DFT results

According to Stillinger-Weber (force field), Zn5SSe2Te2 (space group R3m) (+2.4% uniaxial strain along [11-20], other dimensions held) has an energy difference ΔE with respect to the unstrained lattice of 6.240 meV/atom and a uniaxial stress (tension positive) of 3.245 GPa. At the MACE-MPA-0 (machine-learned potential) level, ordered Ta₀.₂₅Nb₀.₇₅C (space group #47) ([001] axis strained uniaxially by +1.5%) shows an energy difference ΔE with respect to the unstrained lattice of 3.360 meV/atom and a uniaxial stress (tension positive) of 6.263 GPa.